DFT results

Compound & Space group & Case & experimental value & Theory & Remark & Result \\
\hline
YSc4InN6 & Pm, monoclinic & - & - & HSE12s & - & calculated max. energy gap near E_F 1.704 eV; calculated energy separation between the highest filled and lowest empty states 1.704 eV \\
Mg3Sn5O8 & Pm, monoclinic & - & - & r²SCAN+D3(BJ) & - & calculated max. energy gap near E_F 0.871 eV; calculated energy separation between the highest filled and lowest empty states 0.871 eV \\
Mg3Cd2Zn2O7 & Cm, monoclinic & silver-on-zinc substitution (site 1 of 2), site fraction 1/6 & - & GGA-PBEsol & - & calculated max. energy gap near E_F 0.426 eV; calculated energy separation between the highest filled and lowest empty states 0.000 eV \\
Rb2HgO2 & I4/mmm, tetragonal & gallium-on-mercury substitution, site fraction 1/9 & - & HSE12 & - & calculated max. energy gap near E_F 2.420 eV; calculated energy separation between the highest filled and lowest empty states 1.099 eV; total spin magnetic moment of the cell 1 Bohr magnetons; maximum spin magnetic moment on a single atom 0.129 Bohr magnetons \\
Au2BrI & Cmme, orthorhombic & neutral native iodine interstitial, 32-atom supercell & - & r²SCAN+D3(BJ) & - & calculated max. energy gap near E_F 1.589 eV; calculated energy separation between the highest filled and lowest empty states 0.000 eV \\
germanium disulphide & Pc, monoclinic & - & GeS2 (phase not stated): band gap 3.4 eV & DD-r²SCANH & - & calculated max. energy gap near E_F 4.278 eV; calculated energy separation between the highest filled and lowest empty states 4.278 eV \\
TlMo2O2Cl7 & P-1 & neutral Mo interstitial, 24-atom cell & - & CAM-B3LYP & doubtful & calculated max. energy gap near E_F 3.881 eV; calculated energy separation between the highest filled and lowest empty states 3.881 eV; total spin magnetic moment of the cell 4 Bohr magnetons; maximum spin magnetic moment on a single atom 2.352 Bohr magnetons \\
ilmenite-type magnesium metasilicate & - & tin-on-silicon substitution, site fraction 1/14 & undoped MgSiO3 (enstatite, Pbca): band gap 8.8 eV (300 K, normal-incidence specular reflectance) & BEEF-vdW & - & calculated max. energy gap near E_F 5.593 eV; calculated energy separation between the highest filled and lowest empty states 5.593 eV \\
Mo2STe3 & - & bismuth-on-tellurium substitution (site 2 of 3) in a sheet, site fraction 1/18 & - & HSE & - & calculated max. energy gap near E_F 1.212 eV; calculated energy separation between the highest filled and lowest empty states 0.000 eV \\
disodium hexatitanate & C2/m, monoclinic & - & band gap 3.5 eV (powder) & DD-PBE0 & - & calculated max. energy gap near E_F 5.004 eV; calculated energy separation between the highest filled and lowest empty states 5.004 eV \\
Hf4TiS4Se6 & P3m1, trigonal & neutral native selenium interstitial, 45-atom supercell & - & HSE12 & - & calculated max. energy gap near E_F 0.888 eV; calculated energy separation between the highest filled and lowest empty states 0.888 eV \\
In4Ga3AlSb8 & Cm & neutral In-on-Ga antisite (site 2 of 3), 32-atom cell & - & HISS+SOC & - & calculated max. energy gap near E_F 0.310 eV; calculated energy separation between the highest filled and lowest empty states 0.310 eV \\
NbVO5 & C2/m & Mo substituting for Nb, 1 in 6 & - & r²SCAN & - & calculated max. energy gap near E_F 2.191 eV; calculated energy separation between the highest filled and lowest empty states 0.395 eV \\
SrLaCuTe3 & Cmcm & Mg substituting for Cu, 1 in 6 & - & HSE & - & calculated max. energy gap near E_F 1.362 eV; calculated energy separation between the highest filled and lowest empty states 0.000 eV \\
W2MoS4Se2 & P-6m2, hexagonal & vanadium-on-molybdenum substitution, site fraction 1/4 & - & r²SCAN+rVV10 & - & calculated max. energy gap near E_F 0.951 eV; calculated energy separation between the highest filled and lowest empty states 0.000 eV \\
Be2CuGaTe4 & I-42m, tetragonal & antimony-on-tellurium substitution, site fraction 1/16 & - & r²SCAN & - & calculated max. energy gap near E_F 0.827 eV; calculated energy separation between the highest filled and lowest empty states 0.000 eV \\
Ba2LuInSe5 & P21 & - & - & AM05 & - & calculated max. energy gap near E_F 1.254 eV; calculated energy separation between the highest filled and lowest empty states 1.254 eV \\
NiS6F2 & C2/m & - & - & HSE & not the ground state & calculated max. energy gap near E_F 2.320 eV; calculated energy separation between the highest filled and lowest empty states 2.320 eV; maximum spin magnetic moment on a single atom 1.720 Bohr magnetons \\
InGa3Al2P6 & C222, orthorhombic & neutral gallium-on-aluminum antisite, 24-atom supercell & - & HSE & - & calculated max. energy gap near E_F 2.290 eV; calculated energy separation between the highest filled and lowest empty states 2.290 eV \\
In2AlN3 & P63mc, hexagonal & - & - & SCAN+rVV10 & - & calculated max. energy gap near E_F 0.758 eV; calculated energy separation between the highest filled and lowest empty states 0.758 eV \\
Ga4Al4Se7S & P3m1, trigonal & neutral gallium vacancy defect (site 1 of 4), 48-atom supercell & - & r²SCAN+D3(BJ) & doubtful: the moment doesn't fit the electron count, so bands are partly filled on this k-mesh & calculated max. energy gap near E_F 0.840 eV; calculated energy separation between the highest filled and lowest empty states 0.000 eV \\
W3MoS5Te3 & Cm, monoclinic & - & - & HSE06+D3(BJ) & - & calculated max. energy gap near E_F 1.115 eV; calculated energy separation between the highest filled and lowest empty states 1.115 eV \\
Tl3OAt & P63/mmc, hexagonal & neutral hydrogen interstitial defect, 30-atom supercell & - & r²SCAN+D3(BJ)-ATM & - & calculated max. energy gap near E_F 0.784 eV; calculated energy separation between the highest filled and lowest empty states 0.784 eV \\
In4NP3 & Pmm2 & neutral P-on-In antisite (next to 1 N), 32-atom cell & - & CAM-B3LYP & - & calculated max. energy gap near E_F 2.512 eV; calculated energy separation between the highest filled and lowest empty states 2.512 eV \\
Sn2S3Se & Cm, monoclinic & arsenic-on-sulfur substitution (site 3 of 3), dopant: As, 5.56% & - & mBJ & - & calculated max. energy gap near E_F 0.665 eV; calculated energy separation between the highest filled and lowest empty states 0.382 eV \\
Sn2Bi10Se9O12 & Cm, monoclinic & distant dopant pair & - & PBE0-1/3 & - & calculated max. energy gap near E_F 2.183 eV; calculated energy separation between the highest filled and lowest empty states 2.183 eV \\
Zn2SnGeP4 & I-4, tetragonal & copper-on-zinc substitution (site 2 of 2), dopant: Cu, 25% & - & r²SCAN & - & calculated max. energy gap near E_F 1.126 eV; calculated energy separation between the highest filled and lowest empty states 0.000 eV \\
Ga2STe2 & Imm2, orthorhombic & neutral native sulfur interstitial, 35-atom supercell & - & M11 & - & calculated max. energy gap near E_F 6.651 eV; calculated energy separation between the highest filled and lowest empty states 6.651 eV \\
Hf2Ti2SnS10 & - & tellurium-on-sulfur substitution (next to 1 Sn and 2 Ti) in a sheet, site fraction 1/30 & - & r²SCAN+rVV10 & - & calculated max. energy gap near E_F 0.730 eV; calculated energy separation between the highest filled and lowest empty states 0.730 eV \\
PtS & P42/mmc & In substituting for Pt, 1 in 16 & undoped PtS (P42/mmc): optical gap 0.8 eV (300 K, direct) & HSE & - & calculated max. energy gap near E_F 0.889 eV; calculated energy separation between the highest filled and lowest empty states 0.000 eV \\
Cd5Zn2Te7 & R3m, rhombohedral & neutral native tellurium interstitial, 42-atom supercell & - & r²SCAN & - & calculated max. energy gap near E_F 0.895 eV; calculated energy separation between the highest filled and lowest empty states 0.895 eV \\
Zn4SnGeO8 & C2/m & neutral O vacancy (next to 1 Ge and 3 Zn), 28-atom cell & - & GGA-PBEsol & - & calculated max. energy gap near E_F 0.944 eV; calculated energy separation between the highest filled and lowest empty states 0.944 eV \\